Formula, Symmetry, Functional, Result
Zr3Sc, P6_3/mmc, r²SCAN, CIE L* 83; color coordinate a* -2; CIELAB b* 2; CIELAB chroma 3
CaAuSe2O6, C2/c, r²SCAN, principal EFG component V_zz at the Ca site -0.76 ×10²¹ V/m²; electric field gradient asymmetry η at the calcium nucleus 0.09; abs(C_Q) for Ca 0.753 MHz; max. NQR freq. (Ca) 0.161 MHz; principal EFG component V_zz at the Se site -35.3 ×10²¹ V/m²; electric field gradient asymmetry η at the selenium nucleus 0.17
CuNiLaP2, I-4m2, r²SCAN, number of electrons in occupied 5d states per La atom 2.2; number of electrons in occupied 4f states per La atom 0.2; centroid of the occupied La 4f PDOS (E_F = 0) -2.01 eV; number of electrons in occupied 3d states per Ni atom 8.9; centroid of the occupied Ni 3d PDOS (E_F = 0) -2.22 eV; number of electrons in occupied 3d states per Cu atom 9.7
BePd2, I4/mmm, r²SCAN, CIE L* 81; color coordinate a* 0.00; CIELAB b* 2; CIELAB chroma 2